| Crystal | Case | Theory | Remark | log10 of the lowest-barrier hop rate per second, charge 0, O-O bond passing to another pair of O, at 100 °C | log10 of the lowest-barrier hop rate per second, charge 0, O-O bond passing to another pair of O, at 250 °C | log10 of the lowest-barrier hop rate per second, charge 0, O-O bond passing to another pair of O, at 400 °C |
|---|---|---|---|---|---|---|
| O interstitial in amorphous InGaZnO4 | site average | HSE06 (relaxed in HSE06) + transition-state theory with r2SCAN prefactors | a learned potential made the glass; not checked against measurements; it may sooner change its charge at most sites; a lower hop is often missed | -4.7 | 0.3 | 3.1 |